## one Pb atom on free-standing monolayer InSe with one Se vacancy in the upper face
HSE06+rVV10 on r2SCAN+rVV10 geometries results
remark: not checked against measurements; assumes that the spin changes freely
penetration barrier from above, relative to the landing site: 1.60 eV
bottom-to-top penetration barrier (E_b) from the as-landed adsorbed state: 1.11 eV

## single Ga atom on a suspended 1T-PtSe2 monolayer containing a single Pt vacancy
rev-vdW-DF2 on r2SCAN+rVV10 geometries results
remark: not checked against measurements; a trap on the path costs more to leave; from below, a trap on the path costs more to leave; leaving the opening costs more
penetration barrier from above, relative to the landing site: 0.02 eV
bottom-to-top penetration barrier (E_b) from the as-landed adsorbed state: 1.13 eV

## lone rhenium atom on a free-standing one-layer 1T-HfSe2 membrane with one missing Se atom in the top face
HSE06+rVV10 on r2SCAN+rVV10 geometries results
remark: not checked against measurements
penetration barrier from above, relative to the landing site: 1.29 eV
bottom-to-top penetration barrier (E_b) from the as-landed adsorbed state: 1.62 eV

## one Na atom on free-standing monolayer 1H-MoS2 with two S vacancies, one in each face and as close as they can be, at 4% biaxial tension
r2SCAN+rVV10 results
remark: not checked against measurements; the highest hop lies on one face, not in the crossing
ΔE‡ for passage through the sheet, relative to the landing site: 2.77 eV